DFT results

When the initial uptake of MoCl5 after the inhibitor HCOOH (100 Pa; a full layer wherever it stays) on bare W(110) versus amorphous Si3N4 with 4.3 NH2 and 4.3 NH per nm² (under 10 Pa of precursor) is calculated with transition-state theory on r2SCAN+rVV10 (no better than guessing on published processes) (remark: this method missed its lab check on sticking probabilities; first steps on ideal surfaces, not a film's selectivity; one patch of a glass that a learned potential made; the slab has a lower form; this approach missed its lab check on selectivity; uptake on Si3N4 may be too low), the log10 of the uptake selectivity for W(110) over Si3N4 (ratio of rates) at 250 °C is 6.1.